Calculated properties

rev-vdW-DF2 predicts that the reaction PtI* → Pt* + I* on Si-terminated PtSi(011) (axes b < a < c) has a Pt-I bond length in the transition state (breaking bond) of 3.50 Å, a magnitude of the imaginary vibrational wavenumber at the saddle point, slab kept rigid of 32 cm^-1, a q_Bader(ads) at the TS of -1.15 e and a ZPE correction to Ea,fwd of -0.01 eV.